DFT results

Within rev-vdW-DF2, Cp adsorbed on Ni/Si-terminated NiSi(010) (axes b < a < c) is found to have a shortest interfacial C–Si bond, adsorbate C to surface Si of 1.91 Å, a shortest interfacial C–Ni bond, adsorbate C to surface Ni of 2.12 Å and a longest C-C bond length in the adsorbate of 1.57 Å.

Substitutional F on the S site (F$_\text{S}$) in tungstenite (tungsten(IV) sulfide) [No. 194] was studied in HSE06 (remark: this method missed its lab check), where its max. stable charge state q equals 1 e and its minimum stable charge state equals -1 e.

Within rev-vdW-DF2, PF$_3$ on Al/Ir-terminated IrAl(110) (remark: this method missed its lab check on binding energies) is found to have a harmonic-oscillator adsorption free energy at 10 Pa, 200 °C of -0.68 eV, a harmonic-oscillator adsorption free energy at 10 Pa, 300 °C of -0.43 eV and a harmonic-oscillator adsorption free energy at 10 Pa, 400 °C of -0.18 eV.

La in place of Zr paired with a vacancy of O at the 180° domain wall on (100) in polar orthorhombic (Pca21) ZrO2 (with the tetragonal pattern reversed and the polar layers in register, charge +1, defect at (0, 0, 0) and (0.25, -0.25, 0.25) of the non-polar parent's cell, 3-fold O site, one defect per 51 Å² of wall, wall moving with oxygen crossing the cation plane) was studied in r2SCAN+rVV10 (remark: not checked against measurements), where its activation energy for motion of an equal area of pristine domain wall equals 0.077 eV.

antipolar orthorhombic (Pbca) HfO$_2$ doped with 12.5 cat.% Sn (stress-free, one quasi-random Hf28Sn4O64 cell) was studied in r²SCAN (remark: not checked against measurements), where its min(a$_{pc}$, b$_{pc}$, c$_{pc}$) equals 5.006 Å, its second-longest pseudocubic lattice parameter equals 5.062 Å and its largest pseudocubic lattice parameter equals 5.224 Å.

Within ωB97X-D3(BJ), gaseous AlBr3(OMe2)⁺ (doublet, cation of: tribromo(dimethyl ether)aluminium) is found to have a θ$_{max}$(Br–Al–O) of 112 deg.

the reaction Co(iPr-amd)2* → Co(CH3CH(CH2)NC(CH3)NCH(CH3)CH3)(iPr-amd)* + H* on Co/Si-terminated CoSi(100) (iPr-amd: N,N'-diisopropylacetamidinate) was studied in harmonic transition-state theory on r2SCAN+rVV10//rev-vdW-DF2 (remark: the same calculation in rev-vdW-DF2 missed its lab check on barriers; the energy of spin polarization is rev-vdW-DF2's; close to its periodic image, so may depend on the cell's size; may be bound too weakly, as this method favours another spin; the barrier may be too low, as DFT didn't follow the whole path; the slab's lower magnetic state isn't used), where its log10(k$_f$/s⁻¹) at 200 °C equals 8.0, its log10(k$_f$/s⁻¹) at 300 °C equals 8.8 and its log10(k$_f$/s⁻¹) at 400 °C equals 9.3.

Within HSE06 on r2SCAN geometries, an O atom (bonded to 2 In and 2 Zn; 3.61 Å from the defect) at an O vacancy (charge +2; the missing O was bonded to 1 In, 1 Ga and 1 Zn; nearest metals In at 2.6 Å, Zn at 2.7 Å, Zn at 2.8 Å, Ga at 2.9 Å and In at 3.1 Å) in amorphous InGaZnO$_4$ generated with a cooling rate of 270 K/ps (remark: such values missed their lab check; a learned potential made the glass; includes a lasting rearrangement of the glass) is found to have a C_Q (e²qQ/h) of ¹⁷O of 2.86 MHz.

Within r²SCAN, w-Al$_{0.75}$Sc$_{0.25}$N:La with La at 16.7% of cation sites (stress-free, one quasi-random Al28Sc12La8N48 cell) is found to have a c-axis longitudinal speed of sound under open-circuit conditions of 7.61 km s⁻¹.

Within LDA, bilayer HfSe$_2$ stacked AbC AcB with one layer rotated in plane by 180° (under a vertical pressure of 2 GPa, sites lettered from the bottom, anions in capitals) (remark: not checked against measurements) is found to have an interlayer separation measured between the facing planes of atoms of 2.781 Å, a dipole potential step (upper vacuum relative to lower vacuum) of 129.5 mV, a rigid-layer shear mode frequency of 16.2 cm^-1, an interlayer breathing mode of rigid layers of 40.0 cm^-1 and a ⟨φ⟩_top − ⟨φ⟩_bottom (layer averages of the electrostatic potential at the atoms) of 104.2 mV.

Within LAK, BaAg$_5$ [No. 191] (r2SCAN structure) is found to have a ρ₀λ product along a (constant mean free path approximation) of 22.7 ×10⁻¹⁶ Ω m², a ρ₀λ product along c (constant mean free path approximation) of 8.98 ×10⁻¹⁶ Ω m² and a ratio λ/⟨σ⟩ of mean free path to direction-averaged conductivity (constant λ) of 15.0 ×10⁻¹⁶ Ω m².

CH$_3$CH$_2$OH* → CH$_3$CH$_2$O* + H* on Rh(111) already carrying 6.0 × 10¹⁴ Cl adatoms/cm² (1.01 nm² cell) was studied in RPBE//rev-vdW-DF2 (remark: any barrier to entering the layer is left out), where its apparent activation energy relative to the gas-phase reactant equals 1.20 eV.

H$_2$O on fluorinated anatase-phase TiO$_2$(101) with terminal and bridging F densities of 5.2 and 5.2 nm⁻² (coverage 0.86 per nm², intact) was studied in RPBE-D3//r2SCAN+rVV10 (remark: not checked against measurements), where its binding energy to the surface (negative if bound) equals -0.21 eV.

Within rev-vdW-DF2//r2SCAN+rVV10, bis(ethylbenzene)molybdenum adsorbed on a full inhibitor layer of 3-hexyne (bound by hexyne → C6H9* + ½ H2; 3.4 per nm²), less one molecule per cell, on bare W(110) (1.48 nm² cell) (remark: not checked against measurements; a structure isn't fully relaxed) is found to have a non-dissociative adsorption energy (negative if bound) of -0.93 eV.

Within RPBE//rev-vdW-DF2, the Mo(CH$_2$CHCHCH$_2$)$_3$ + O → Mo(CH$_2$CHCHCH$_2$)$_2$ + CH$_2$CHCH(CH$_2$)O reaction with all species adsorbed on Mo(110) (remark: this method puts whole depositions too far uphill) is found to have a ΔE of reaction with adsorbates at infinite separation of 0.90 eV.

an isolated pair of neutral Sc and Rb atoms (lowest electronic state found, relative to the separate atoms) was studied in scalar-relativistic Hartree-Fock (remark: not checked against measurements), where its interatomic potential energy U(r) at r = 1.2 Å equals 70.44 eV, its interatomic potential energy U(r) at r = 1.3 Å equals 50.11 eV, its interatomic potential energy U(r) at r = 1.4 Å equals 36.30 eV, its interatomic potential energy U(r) at r = 1.5 Å equals 26.58 eV, its interatomic potential energy U(r) at r = 1.6 Å equals 19.52 eV and its interatomic potential energy U(r) at r = 1.8 Å equals 10.75 eV.